Ba₂La₂CoTe₂O₁₂(0001) surface in R3̄, Ba termination above 3 O, from the bulk band edges by r2SCAN+U -> electron affinity 1.09 eV
C20H4F10O6 in P21/c, F vacancy, site 4e at 0.1 0.03 0.67 by r2SCAN+rVV10 with HSE06 band edges -> unpaired electrons (charge +1) 0.00, unpaired electrons (charge 0) 1, unpaired electrons (charge -1) 0.00